CaCrB4 (Cmmm) by r²SCAN → cell volume per atom 10.0 Å3/atom
TcIr3PtBe3 (P4mm) by r²SCAN → cell volume per atom 11.8 Å3/atom